Cu2HgSnTe4 [I-42m, tetragonal], Fe-on-Cu substitution, 1 of 8 replaced
functional: GGA-PBEsol
remark: doubtful: the moment doesn't fit the electron count, so bands are partly filled on this k-mesh
net magnetic moment of the simulation cell (spin only): 3.222 μ_B
largest local spin magnetic moment μ_spin: 2.776 μ_B

Mg2Cd2Se3Te [C2, monoclinic], Cu-on-Cd substitution, dopant: Cu, 8.33%
functional: r2SCAN+rVV10
net magnetic moment of the simulation cell (spin only): 1 μ_B
largest local spin magnetic moment μ_spin: 0.346 μ_B